WC gives L12 FePt3 (Pm-3m) (+1.6% uniaxial strain along [111]) (remark: not the ground state) a magnetic moment per atom of 1.08 μ_B/atom. In experiments on unstrained FePt3 (disordered, Fm-3m), the saturation moment per atom is 1 μB (disordered by plastic deformation, 24.9 at.% Fe). r2SCAN meta-GGA predicts that HfTiCoSi₂ (I4̄m2) has a magnetic moment per atom of 0.35 μ_B/atom.